Calculated properties

InGaPSb in P3m1, no. 156, substitutional cadmium impurity at the indium site, 1 of 9 replaced by PBE+D3(BJ) => density of states within about 0.4 eV of the Fermi level 0.181 states/eV per atom
tantalum niobium carbide Ta₂Nb₂C₃ in Cm, no. 8 by DFT-PBE => density of states within about 0.4 eV of the Fermi level 0.350 states/eV per atom